DFT results

crystal	space group	functional	remark	ΔH_f [eV/atom]
orthorhombic Li2Ba2AsBi	No. 38	PET-OMAD-S (machine-learned potential)	-	-0.91
tetragonal potassium silver bromide K2AgBr7	No. 139	MS1	-	-0.86
tetragonal intermetallic RuIn2	No. 123	r2SCAN+rVV10	doubtful: it includes the strain energy of another functional's geometry	-0.15
triclinic GeSbF5	No. 1	r2SCAN+rVV10	doubtful: it includes the strain energy of another functional's geometry	-2.37
monoclinic sodium osmium ruthenium fluoride Na2OsRuF12	No. 5	DFT (r2SCAN)	doubtful: it includes the strain energy of another functional's geometry	-2.31
rhombohedral indium scandium nitride InSc4N5	No. 166	DFT (r2SCAN)	-	-1.75
tetragonal intermetallic MoMnIr2	No. 123	RPA@PBEsol	doubtful: it includes the strain energy of another functional's geometry	-0.27
tetragonal aluminum scandium nitride AlSc4N5	No. 87	DFT (r2SCAN)	-	-1.98
orthorhombic Al2OTe2	No. 44	hybrid DFT (HSE06)	-	-1.25
K5BiO5	C2/m	DFT (r2SCAN)	-	-1.37
tetragonal intermetallic AgCuBi	No. 139	MS-PBEl	-	0.10
hexagonal Na3Sr3Sb2Bi	No. 189	PET-OMat-S (machine-learned potential)	-	-0.79
tetragonal potassium zinc arsenide KZn4As3	No. 123	DFT (r2SCAN)	-	-0.39
tetragonal lanthanum cobalt arsenide LaCoAs2	No. 129	hybrid DFT (HSE06)	doubtful: it includes the strain energy of another functional's geometry	-0.88
rhombohedral niobium chromium carbide Nb3CrC3	No. 160	MACE-MPA-0 (machine-learned potential)	-	-0.46
orthorhombic Ag2InSbSe4	No. 67	MS-B86bl	doubtful: it includes the strain energy of another functional's geometry	-0.16
Cd3HgSeTe3	P3m1	PBEsol+D3(BJ)	doubtful: it includes the strain energy of another functional's geometry	-0.23
PuSe2	P4/nmm	DFT (r2SCAN)	-	-1.69
tetragonal gadolinium hafnium oxide Gd3HfO	No. 115	DFT (r2SCAN)	-	-1.08
orthorhombic silver sodium chloride AgNa4Cl5	No. 71	PET-OMAD-S+D3(BJ) (machine-learned potential)	-	-1.64
monoclinic intermetallic Pd3Au8	No. 12	SevenNet-0 (machine-learned potential)	-	-0.08
RhCo3Ni2Ga6	I4/mmm	DFT-PBEsol	-	-0.39
orthorhombic PdCuPTe2	No. 36	DFT (r2SCAN)	-	-0.17
MgCdZn2O4	Pmm2	rSCAN	doubtful: it includes the strain energy of another functional's geometry	-1.84
hexagonal magnesium gold antimonide MgAuSb	No. 186	DFT (LDA)	doubtful: it includes the strain energy of another functional's geometry	-0.39
tetragonal magnesium mercury beryllium telluride MgHg2Be2Te5	No. 119	AM05	doubtful: it includes the strain energy of another functional's geometry	-0.31
Nb2CoIrPd8	P-4m2	DFT (r2SCAN)	doubtful	0.05
AuNiS2	C2/c	vdW-DF2	doubtful: it includes the strain energy of another functional's geometry	-0.19
trigonal lanthanum scandium copper oxide LaScCu2O4	No. 164	SCAN	-	-2.48
rhombohedral CdAl4Sb4S	No. 160	hybrid DFT (HSE06)	-	-0.39
Ba4SbTe2I	I4/mmm	r2SCAN+rVV10	doubtful: it includes the strain energy of another functional's geometry	-1.93
rhombohedral platinum palladium telluride Pt3PdTe8	No. 166	rev-vdW-DF2	-	-0.31